Calculations on an F atom (in a molecule with no bond to the surface; bonded to C; one of 6 alike) of intact adsorbed hexafluoroacetylacetone (enol) on amorphous SiO2 with 4.1 OH per nm² (coverage 0.69 per nm²) with r²SCAN+rVV10 (remark: one small patch, and a learned potential made the glass; the surface is metastable, as it has a lower form) yield a fluorine–carbon bond length of 1.33 Å and a vertical distance above the highest heavy atom of the adsorbate-free surface of 2.2 Å.